Computed values

compound	space group	method	result
ordered Mg0.25Zn0.75S	No. 6	r2SCAN	magnesium phonon band centre 272 cm-1; zinc phonon band centre 147 cm-1; sulfur phonon band centre 265 cm-1
C4H2N3O4Rb	No. 14	r2SCAN+rVV10	rubidium phonon band centre 77 cm-1; carbon phonon band centre 948 cm-1; oxygen phonon band centre 497 cm-1; nitrogen phonon band centre 746 cm-1; hydrogen phonon band centre 1637 cm-1
Sc11Ge10	No. 139	r2SCAN	scandium phonon band centre 195 cm-1; germanium phonon band centre 152 cm-1
FeNi3	No. 194	r2SCAN	iron phonon band centre 209 cm-1; nickel phonon band centre 212 cm-1
Sr4CrTaO8	Cmmm	r2SCAN+U	strontium phonon band centre 137 cm-1; chromium phonon band centre 330 cm-1; tantalum phonon band centre 192 cm-1; oxygen phonon band centre 397 cm-1
Mg3Ta2O8	No. 64	r2SCAN	magnesium phonon band centre 319 cm-1; tantalum phonon band centre 188 cm-1; oxygen phonon band centre 467 cm-1
Li3AlMo2O6(AsO4)2	No. 2	r2SCAN	lithium phonon band centre 267 cm-1; aluminum phonon band centre 409 cm-1; molybdenum phonon band centre 282 cm-1; arsenic phonon band centre 334 cm-1; oxygen phonon band centre 477 cm-1
B-Ta2O5	-	r2SCAN	tantalum phonon band centre 180 cm-1; oxygen phonon band centre 463 cm-1
Cu3In2(PO4)4	No. 14	r2SCAN	copper phonon band centre 197 cm-1; indium phonon band centre 169 cm-1; phosphorus phonon band centre 634 cm-1; oxygen phonon band centre 516 cm-1
MgAl2GeN4	I-42m	r2SCAN	magnesium phonon band centre 359 cm-1; aluminum phonon band centre 428 cm-1; germanium phonon band centre 283 cm-1; nitrogen phonon band centre 604 cm-1
Mn4Nb2O9	No. 165	r2SCAN+U	manganese phonon band centre 186 cm-1; niobium phonon band centre 247 cm-1; oxygen phonon band centre 413 cm-1
SrZn2As2	No. 164	r2SCAN	strontium phonon band centre 116 cm-1; zinc phonon band centre 127 cm-1; arsenic phonon band centre 159 cm-1